We ran r²SCAN+D3(BJ) on 6R-tantalum disulfide and found that its density of states within about 0.4 eV of the Fermi level is 0.517 states/eV per atom.
When Ge substituting for Si in Hf5Si3 (space group P63/mcm) (1 in 18) is calculated with DFT-PBEsol, the density of states within about 0.4 eV of the Fermi level is 0.484 states/eV per atom.
When C₄Hf₂TaV (space group R3̄m) is calculated with DFT-r2SCAN, the density of states within about 0.4 eV of the Fermi level is 0.319 states/eV per atom.
When Ta substituting for Y in YIr2 (space group P63/mmc) (25% Ta) is calculated with DFT-PBEsol, the density of states within about 0.4 eV of the Fermi level is 0.692 states/eV per atom.